reaction CuO(cod)* → Cu(cod)* + O* on Cu(111), cod: 1,5-cyclooctadiene; r2SCAN+rVV10//rev-vdW-DF2 (remark: this method puts whole depositions too far uphill); reaction energy for separately adsorbed reactants and products: 0.16 eV
non-crystalline SiOₓ of composition x = 1.5 (Si44O66 cell), one H2O molecule; r2SCAN on r2SCAN+rVV10 geometries (remark: not checked against measurements; the glass is a bond-switching model); activation energy for permeation, from the gas phase to the top of the easiest path through the glass (median of 5 cells): 0.42 eV; diffusion energy barrier ΔE_diff (top of the easiest pathway through the glass, with the lowest-energy site as zero), median value for 5 cells: 0.90 eV
the gas-phase silylation Mo(CH2CHCH2)Cp(CO)2 + SiH4 → Mo(CH2CHCH2)(SiH3)(CO)2 + CpH; transition-state theory with Eckart tunneling on ωB97M-V//ωB97X-D3(BJ) (remark: not checked against measurements); log10(k∞/cm³ molecule⁻¹ s⁻¹) at 100 °C: -46.9; log10(k∞/cm³ molecule⁻¹ s⁻¹) at 200 °C: -39.7; log10(k∞/cm³ molecule⁻¹ s⁻¹) at 300 °C: -35.0; log10(k∞/cm³ molecule⁻¹ s⁻¹) at 400 °C: -31.7
a free-standing (101) film of 5 cation layers cut from tetragonal (P42/nmc) Hf0.5Zr0.5O2, indexed on a 3.6 × 3.6 × 5.2 Å cell, Hf and Zr in alternate planes, at -3% biaxial strain, bare; one-shot HSE06 on r2SCAN+rVV10 orbitals and geometries (remark: this method missed its lab check; the k-mesh can miss a band edge); bulk-referenced ionization potential of the positively polarized surface: 8.14 eV; ionisation potential from the bulk valence band maximum at the negatively polarised face: 8.70 eV
non-crystalline SiO2 with 4.1 surface OH groups per square nanometer, Mo(CO)6 adsorbed on a full inhibitor layer of HCOOH (bound by HCOOH + OH* → CHO2* + H2O; 4.1 per nm²), less one molecule per cell,, slab cell with a surface area of 1.45 nm²; HSE06-D3(BJ)//r2SCAN+rVV10 (remark: not checked against measurements; one patch of a glass that a learned potential made; the slab has a lower form); adsorption energy for molecular (undissociated) adsorption, negative if favorable: -0.79 eV
diamond cubic Si, aluminum–tin complex (Al_Si–Sn_Si), minimum-energy configuration at every charge state; r2SCAN meta-GGA (remark: the pair may not be bound); lowest eigenvalue of the elastic dipole tensor in charge state -1, with the Fermi level at the VBM (positive for lattice expansion): 9.6 eV; second-largest principal value of the elastic dipole tensor Pij at q = -1 with the Fermi level at the valence band edge (positive sign for expansion): 10.2 eV; highest principal component of the elastic dipole tensor, P_max (charge state -1, Fermi level at the valence band maximum, positive for expansion of the host): 10.2 eV
a Si dangling bond (backed by two O and one Ge) with P in place of the Si near the interface of SiO2 on Ge(001), 1.1 Å into the amorphous SiO2 from interface 2; HSE06 hybrid DFT (remark: one site in one model); net spin moment, q = 0: 0.00 μ_B; shortest interatomic distance from the P atom to a bonded neighbour, O, charge state 0: 1.61 Å; partial charge of the phosphorus atom from intrinsic atomic orbitals, charge state 0: 0.91 e
a-In–Ga–Zn–O with cation ratio In:Ga:Zn = 10:1:1, In atom (bonded to 6 O; 3.74 Å from the defect) at interstitial H (charge -1; as a hydroxyl; nearest metals Zn at 2.3 Å, Ga at 2.4 Å, In at 2.6 Å, In at 2.6 Å and In at 2.9 Å); r2SCAN meta-GGA (remark: such values missed their lab check, which had only other elements; a learned potential made the glass; it may ionize in a larger cell; metals trap two of the electrons, and in HSE06 such forms are almost never as stable as charge +1; includes a lasting rearrangement of the glass; the sign means little, as η is near 1); quadrupole coupling constant C_Q of ¹¹⁵In: 121 MHz; quadrupolar asymmetry: 0.97